{"compound": "InP(110) + 10.9 Cl/nm² (adsorbed on the bare surface)", "system": "reaction 1/2 Cl2(g) → Cl(surface), 1.47 nm² surface cell", "method": "HSE06//r²SCAN+rVV10", "remark": "r2SCAN+rVV10 missed its lab check on metals; a rebuilt layer, which a real surface needn't reach", "integral reaction energy at this coverage, averaged from zero coverage [eV]": -1.46, "average ΔE of reaction over the coverage range from 8.2 per nm² to the present coverage [eV]": -1.16}
{"compound": "the gas-phase reaction Hf(CH3O)3Cp + C6H5OH → Hf(OC6H5)(CH3O)3 + CpH", "system": "second reactant: a molecular model of a phenolic hydroxyl; surface modeled: an oxidised carbon mask, or a resist", "method": "ωB97M-V//ωB97X-D3(BJ)", "Eckart tunneling coefficient of the highest-lying transition state at 100 °C": 2.2, "Eckart tunneling coefficient of the highest-lying transition state at 200 °C": 1.6, "Eckart tunneling coefficient of the highest-lying transition state at 300 °C": 1.4, "Eckart tunneling coefficient of the highest-lying transition state at 400 °C": 1.3}
{"compound": "alpha-Al2O3", "space_group": "R-3c, rhombohedral", "system": "lanthanum-on-aluminum substitution, charge +1, spin 1/2, about C1 symmetry, nucleus: Al with 6 O at 1.78 to 2.05 Å, 2.01 Å from the atom with the most spin", "method": "r²SCAN on HSE06 geometries", "quadrupole coupling constant C_Q(²⁷Al) [MHz]": 5.59, "spin-up minus spin-down electron count in the atom's Voronoi cell [electrons]": -0.006}
{"compound": "BaTiO3 (perovskite, 8 f.u. cell, 6 Hf in place of Ti)", "system": "constant-strain, single-domain values at 0 K for one stress-free quasirandom P4mm structure, pseudocubic axes ordered a ≤ b ≤ c", "method": "r²SCAN+rVV10 with PBEsol's Born charges and ε∞", "remark": "this method missed its lab check; the cell is polar, so this may be a frozen ferroelectric's response", "directionally averaged static relative permittivity ε_r": 51.9, "a-axis static dielectric constant": 62.7, "static relative permittivity along the b axis": 62.7, "static relative permittivity along the c axis": 30.3}
{"compound": "β-Ga2O3 (C2/m) with Al on 4.17% of the Ga sites (1.6×10²¹ cm⁻³)", "system": "periodic array of neutral dopants, site beside 6 O, at the undoped r2SCAN lattice, site symmetry m, no spin-orbit coupling", "method": "TASK on r²SCAN geometries", "remark": "not checked against measurements", "theoretical band gap E_g of the undoped host [eV]": 4.058}
{"compound": "reaction Ru(cymene)(chd)* → Ru(cyclo[C(C(CH3)2)CHCHC(CH3)CHCH])(chd)* + H* on Ru(0001) precovered with 3.8 NH per nm²", "system": "1.59 nm² cell, chd: 1,3-cyclohexadiene, cymene: p-cymene", "method": "harmonic transition-state theory on RPBE//rev-vdW-DF2", "remark": "the barrier may be too high, as the path starts above the reactants' lowest state; any barrier to entering the layer is left out; may be too fast, as any rise to the separated fragments isn't counted", "log10 of the reactive sticking coefficient at 300 °C, neglecting site blocking by the layer": -26.3}
{"compound": "Cu2Cd Laves phase", "space_group": "P63/mmc, hexagonal", "method": "r²SCAN with spin–orbit coupling", "remark": "not checked against measurements", "resistivity–mean free path product for transport along a, constant-λ approximation [×10⁻¹⁶ Ω m²]": 8.97, "resistivity–mean free path product for transport along c, constant-λ approximation [×10⁻¹⁶ Ω m²]": 10.9, "product of bulk resistivity and electron mean free path, averaged over current directions, with constant mean free path [×10⁻¹⁶ Ω m²]": 9.53}
{"compound": "RhAl", "space_group": "Pm-3m, cubic", "system": "silicon-on-rhodium substitution", "method": "r²SCAN", "relaxation volume V_rel calculated with a supercell of 216 lattice sites [Å3]": 3.3, "minimum interatomic distance between the defect atom and Al [angstrom]": 2.62, "Bader net charge of the silicon atom forming the defect [e]": -1.27}
{"compound": "amorphous 1:1:4 indium-gallium-zinc oxide", "system": "O atom (bonded to 4 Zn; 3.47 Å from the defect) at an O vacancy (charge 0; the missing O was bonded to 4 Zn; nearest metals Zn at 1.7 Å, Zn at 1.9 Å, Zn at 1.9 Å, Zn at 3.0 Å and In at 3.4 Å)", "method": "HSE06 on r²SCAN geometries", "remark": "such values missed their lab check; a learned potential made the glass; the sign means little, as η is near 1", "¹⁷O quadrupole coupling constant (C_Q) [MHz]": -2.40}
{"compound": "the reaction TiI2* → TiI* + I* on Al-terminated γ-TiAl(110)", "method": "harmonic transition-state theory on rev-vdW-DF2", "remark": "this method missed its lab check on barriers", "log10(k_f/s⁻¹) at 200 °C": 4.9, "log10(k_f/s⁻¹) at 300 °C": 6.2, "log10(k_f/s⁻¹) at 400 °C": 7.1, "log10 of the reverse rate constant in s⁻¹ at 300 °C, per site at unit coverages": 11.6}
{"compound": "Si0.5Ge0.5(100)-(2×1):H (one H per dimer atom)", "system": "etch step (*Si)Si(OH)3 + H2O(g) + H2O(g) → *SiH + H2O(g) + Si(OH)4(g) (H2O breaking the last Si-Si back bond, with a second H2O as the proton's relay; once the site has reacted with 2 H2O), site: Si, initial bonds (Å): O 1.63, O 1.64, O 1.65, Si 2.36, bond broken: 2.36 Å, cell area: 1.22 nm²", "method": "rev-vdW-DF2//r²SCAN+rVV10", "remark": "not checked against measurements; one random arrangement of the alloy", "combined adsorption energy E_ads of both molecules in the pre-reaction complex (negative if favourable) [eV]": -0.98}
{"compound": "oxygen vacancy with incorporated sulfur near the interface between amorphous Al2O3 and the amorphous InGaZnO4 beneath it", "system": "within non-crystalline InGaZnO4, 1.5 Å from interface no. 1", "method": "r²SCAN", "remark": "one site in one model; the glass itself may hold the carrier; the same calculation in HSE06 missed its lab check", "+2/0 trap level above the valence band edge of amorphous InGaZnO4 [eV]": 0.94}
{"compound": "gas-phase reaction Ga(NH2)2(NMe2) → Ga(NH2)2 + NMe2", "method": "ωB97M(2)//PBE0-D3(BJ)", "remark": "not checked against measurements", "bond dissociation enthalpy at 298 K [kJ mol⁻¹]": 323.0}
{"compound": "Ni3Al", "space_group": "Pm-3m, cubic", "system": "interstitial fluorine atom, most stable position, F coordination: 1 Al + 3 Ni, F precursor: HF, by-product: H2", "method": "RPBE on rescaled r²SCAN geometries", "remark": "not checked against measurements; run without spin, though r2SCAN would give the crystal moments", "heat of solution without zero-point correction [eV]": 3.76, "energy of solution corrected for zero-point vibrations using r2SCAN frequencies [eV]": 3.74}
{"compound": "low-density amorphous InGaZnO4 (5.53 g/cm³)", "system": "O atom (bonded to 3 Ga at 1.88 to 1.90 Å), melt-quench model no. 6, without defects", "method": "LAK on r²SCAN geometries", "remark": "such values missed their lab check; a learned potential made the glass", "¹⁷O quadrupole coupling constant (C_Q) [MHz]": 4.79}
{"compound": "gaseous GaHF2", "system": "name: difluorohydridogallium", "method": "PBE0-D3(BJ)//ωB97X-D3(BJ)", "remark": "not checked against measurements", "adiabatic IP (cation undergoes rearrangement) [eV]": 10.01, "adiabatic electron affinity [eV]": 1.02, "vertical detachment energy of the anion [eV]": 2.18}
{"compound": "rutile TiO2", "space_group": "P42/mnm", "system": "W on Ti's site, charge +1, spin 1/2, about D2h symmetry, nucleus: O with 3 Ti at 1.94 to 1.96 Å, 5.44 Å from the atom with the most spin, mean of 4 alike", "method": "HSE", "¹⁷O A-tensor eigenvalue of smallest magnitude [MHz]": -2.27, "oxygen-17 hyperfine interaction tensor eigenvalue with the middle absolute value [MHz]": -2.51, "principal component of A(¹⁷O) with the largest absolute value [MHz]": -2.64, "core-polarization contribution to the ¹⁷O isotropic hyperfine coupling constant [MHz]": -0.30}
{"compound": "amorphous 3:1:2 indium-gallium-zinc oxide", "system": "Zn atom (bonded to 4 O; 3.62 Å from the defect) at interstitial H (charge +1; as a hydroxyl; nearest metals Zn at 2.4 Å, In at 2.5 Å, In at 2.7 Å, Ga at 3.0 Å and In at 3.0 Å)", "method": "r²SCAN", "remark": "not checked against measurements; a learned potential made the glass; without the cell's charged background, about 0.2 eV higher per unit of positive charge; with the core hole its sign may differ", "ΔE_B(Zn 1s, initial state) with respect to the pristine-film Zn average [eV]": 0.25, "Zn 1s binding energy shift in the initial-state approximation, relative to the same atom without the defect [eV]": -0.01}
{"compound": "orthorhombic RhGe", "system": "r2SCAN-relaxed structure, b < a < c", "method": "HSE06 + Boltzmann transport with a constant mean free path", "remark": "the same calculation in r2SCAN missed its lab check; so anisotropic that a polycrystal's value can lie far from the mean", "Hall carrier density at 295 K from the absolute value of the average Hall coefficient [×10²² cm⁻³]": 2.44, "μ_H/λ at 295 K (mean free path λ in nm) [cm² V⁻¹ s⁻¹]": 1.82}
{"compound": "gaseous BMe2", "system": "name: dimethylboron", "method": "ωB97X-D3(BJ)", "B partial atomic charge (Hirshfeld) [e]": 0.11, "Hirshfeld charge on each CH3 ligand [e]": -0.05, "Hirshfeld spin density on B": 0.75, "spin population (Hirshfeld) of each Me ligand": 0.13}
{"compound": "wurtzite GaN alloyed with Ca and Sn at 12.5% and 12.5% of the cation sites, respectively", "system": "zero stress, one Ga36Ca6Sn6N48 special quasirandom structure (SQS)", "method": "LDA", "remark": "not checked against measurements", "a-axis lattice constant [angstrom]": 3.268, "cell parameter c [angstrom]": 5.257}
{"compound": "tetragonal (P42/nmc) HfO2 co-doped with 6.25 at.% Y and 6.25 at.% Nb (cation basis)", "system": "ε_xx = ε_yy = -2% referred to the polar phase's (001) plane, this phase's own lowest-energy orientation, one SQS realization, Hf28Y2Nb2O64", "method": "r²SCAN+rVV10", "remark": "the tetragonal cell is distorted, and is tetragonal only on average", "average effective coordination number of O": 3.2, "mean bond length at O sites [angstrom]": 2.112}
{"compound": "Ge(NH2)2 + Cl⁻ channel of DEA to gaseous GeCl(NH2)2", "method": "B2GP-PLYP-D3(BJ)//ωB97X-D3(BJ)", "remark": "not checked against measurements", "0 K thermochemical limit for the reaction [eV]": -1.52}
{"compound": "second transition state in the aqueous cleavage of the Si-O bond of Si(OSi(OH)3)F2-OSi(OH)3 (a cluster model of SiO2) by F⁻", "system": "3 further explicit waters, etchant at 1 mol/L, associative path; at this point: Si-O forms", "method": "ωB97M-V/SMD//B3LYP-D4", "WBI(Si–O_leaving)": 0.62, "partial charge on the central Si from IAO population analysis [e]": 1.99, "IAO partial charge of the leaving oxygen atom [e]": -1.04, "Wiberg bond index of the forming Si–O bond": 0.06}
{"compound": "dimerized Si(100) (2×1) fully covered by OH/H pairs, one per dimer, with the OH groups in line along one side of the row", "system": "F atom (bonded to 2 Si of the surface) of reacted NF3 (split into N (on Si) and 3 × F (on Si)), surface concentration Γ = 0.85 nm⁻²", "method": "r²SCAN on r²SCAN+rVV10 geometries", "remark": "other products may be lower", "ground-state q_Bader(F) [e]": -0.92, "net Bader charge of the core-ionized fluorine atom, core-hole charge included [e]": -0.15, "increase in the adsorbate's Bader electron population with the core hole (an overestimate of the charge transfer)": 0.23}
{"compound": "free-standing (101) slab of polar orthorhombic (Pca21) Hf0.5Zr0.5O2 with 8 cation layers", "system": "P ∥ c, alternating Hf/Zr planes, 1 × (OH⁻ on the P+ face, H⁺ on the P− face) adsorbed per 37 Å²", "method": "HSE06 on r²SCAN+rVV10 geometries", "remark": "this method missed its lab check; sensitive to the arrangement of H; the k-mesh can miss a band edge", "ionisation energy I from bulk E_v at the surface with positive bound charge [eV]": 7.00, "IE from the bulk valence band edge (P⁻ face) [eV]": 6.77}
{"compound": "amorphous 2:1:2 indium-gallium-zinc oxide", "system": "O atom (bonded to 2 In and 1 Ga; 3.44 Å from the defect) at interstitial H (charge -1; as a hydroxyl; nearest metals Zn at 2.4 Å, Zn at 2.4 Å, Zn at 2.6 Å, In at 2.9 Å and In at 3.0 Å)", "method": "HSE06 on r²SCAN geometries", "remark": "such values missed their lab check; a learned potential made the glass; it may ionize in a larger cell; metals trap two of the electrons, and in HSE06 such forms are almost never as stable as charge +1; includes a lasting rearrangement of the glass", "¹⁷O quadrupole coupling constant (C_Q) [MHz]": 6.09}
{"compound": "Si vacancy near the Si3N4/Si(001) interface", "system": "1.1 Å on the Si side of interface 2, site with 2 N and 2 Si bonded neighbours", "method": "TASK", "remark": "one site in one model; a metastable level in HSE06; includes a wider rearrangement of the stack; the same calculation in HSE06 missed its lab check", "0/-1 trap level above the silicon valence band edge [eV]": 0.23}
{"compound": "W(110) with 5.3 Cl per nm² on its terrace", "system": "etch step *WCl5 + *Cl → WCl6(g) (the W is an adatom, and takes Cl from the terrace), 1.13 nm² cell", "method": "transition-state theory on rev-vdW-DF2//r²SCAN+rVV10", "remark": "not checked against measurements; a higher saddle may lie on the way; the products lie above the transition state", "log10 of the rate constant for crossing the barrier from the initial state, in s⁻¹, at 25 °C": -33.7, "log10 of the rate constant for crossing the barrier from the initial state, in s⁻¹, at 250 °C": -13.5, "log10 of the rate constant for crossing the barrier from the initial state, in s⁻¹, at 600 °C": -2.8}
{"compound": "BN", "space_group": "F-43m, cubic", "system": "(111) coherent twin boundary, ortho-twin, one boundary per 36 Å", "method": "HSE06 on r²SCAN geometries", "remark": "not checked against measurements; a shift away from the gap comes only from the repetition", "theoretical narrowing of the energy gap E_g [eV]": -0.045, "VBM shift relative to the perfect crystal [eV]": 0.014, "conduction band offset relative to the perfect crystal (positive upward) [eV]": 0.060}
{"compound": "HfSi", "space_group": "Pnma, orthorhombic", "system": "Si-rich by 0.2 at.%", "method": "PBEsol + dilute-defect thermodynamics", "remark": "the same calculation in r2SCAN missed its lab check on diffusion in compounds", "effective activation energy for diffusion via Hf vacancies along the b axis at 300 °C (formation + migration) [eV]": 4.24, "effective activation energy for diffusion via Si vacancies along the b axis at 300 °C (formation + migration) [eV]": 4.71, "Arrhenius activation energy of D_b for the Hf antisite-vacancy pair at 300 °C, including defect formation and migration [eV]": 12.51, "effective diffusion activation energy parallel to b at 300 °C, divacancy mechanism, including formation and migration terms [eV]": 5.76, "sum of effective formation and migration energies for Si interstitial diffusion along b at 300 °C [eV]": 4.73}
{"compound": "SiO2 (amorphous, low density)", "system": "one H2 molecule, at one cell's limiting aperture, a ring window of 9 Si and 9 O atoms, centered 2.32 Å from the closest atom of the undeformed glass, nearest contact H–O 2.15 Å", "method": "rev-vdW-DF2 on r²SCAN+rVV10 geometries", "remark": "not checked against measurements; the glass is a bond-switching model", "energy barrier for permeation from the gas phase to the highest saddle point on the most favourable path through the glass [eV]": 0.21, "overall diffusion barrier along the optimal minimum-energy path (MEP) through the glass, referenced to the lowest-energy site [eV]": 0.32}